First-principles data

crystal & system & functional & remark & result \\
\hline
α-cristobalite SiO$_{2}$(101) with a single-silanol density of 4.9 nm⁻² & reaction O-H* + GeH4 → O-GeH3* + H2 (first ligand exchange), computational cell spanning 1.63 nm^2 & transition-state theory on RPBE//r²SCAN+rVV10 & r2SCAN+rVV10 missed its lab check on barriers & log10 of the reaction rate per free site (s⁻¹) from the gas phase at 1 Torr and 100 °C -26.3; log10 of the reaction rate per free site (s⁻¹) from the gas phase at 1 Torr and 200 °C -20.1; log10 of the reaction rate per free site (s⁻¹) from the gas phase at 1 Torr and 300 °C -16.1; log10 of the reaction rate per free site (s⁻¹) from the gas phase at 1 Torr and 400 °C -13.3 \\
dimerized Si(100)-(2×1) with one terminal Si-H bond per dimer atom & etch step (*Si)2(*SiH)Si• + C2F6(g) → (*Si)2(*SiH)SiF + CF3(CF2)(g) (the dangling bond taking F from C2F6), lateral cell size: 1.18 nm² & transition-state theory on r²SCAN+rVV10 & this method missed its lab check on barriers; semilocal DFT tends to lower or remove radicals' barriers & log10 of the reaction rate per free site in s⁻¹ from the gas phase at 1 Torr and 25 °C -13.0; log10 of the reaction rate per free site in s⁻¹ from the gas phase at 1 Torr and 250 °C -6.4; log10 of the reaction rate per free site in s⁻¹ from the gas phase at 1 Torr and 600 °C -2.6; log10 of the rate constant in s⁻¹ for reaction from the adsorbed state at 25 °C -5.1; log10 of the rate constant in s⁻¹ for reaction from the adsorbed state at 250 °C 2.9; log10 of the rate constant in s⁻¹ for reaction from the adsorbed state at 600 °C 7.2 \\
clean Ge(111)-(2×2) adatom reconstruction & reaction GeCl4(g) → GeCl3* + Cl* (dissociative adsorption; GeCl3 goes to the Ge rest atom and Cl to the Ge adatom) at an adatom and the nearest rest atom (bare Ge and bare Ge), 1.66 nm² simulation cell & transition-state theory on RPBE//r²SCAN+rVV10 & r2SCAN+rVV10 missed its lab check on barriers; the saddle may be that of another motion & log10 of the reaction rate per free site in s⁻¹ from the gas at 1 Torr and 400 °C -3.2; log10 of the reaction rate per free site in s⁻¹ from the gas at 1 Torr and 500 °C -2.6 \\
β-Si3N4(0001) with 6.0 NH2 and 6.0 NH per nm² & etch step (*N)2Si(OH)2 + HF(g) → (*N)SiF(OH)2 + *NH (HF breaking the Si-N back bond; once the site has reacted with 1 H2O; the site also has a dative bond to *NH2), 1.50 nm² cell & transition-state theory on HSE06-D3(BJ)//r²SCAN+rVV10 with a CCSD(T) cluster correction & r2SCAN+rVV10 missed its lab check on barriers; a higher saddle may lie on the way; a lower path may exist; includes the relief of any strain from the step before & log10 of the reaction rate per free site in s⁻¹ from the gas phase at 1 Torr and 250 °C -4.1; log10 of the reaction rate per free site in s⁻¹ from the gas phase at 1 Torr and 600 °C -1.3; log10 of the rate constant in s⁻¹ for reaction from the adsorbed state at 25 °C -10.4; log10 of the rate constant in s⁻¹ for reaction from the adsorbed state at 250 °C -0.5; log10 of the rate constant in s⁻¹ for reaction from the adsorbed state at 600 °C 4.8 \\